Crystal, Space group, Theory, Remark, ΔHf [eV atom⁻¹]
TlCl2Br, "Cm, monoclinic", r²SCAN+D3(BJ), -, -0.88
CaInN, "P4/nmm, tetragonal", HSE06, doubtful: it includes the strain energy of another functional's geometry, -0.50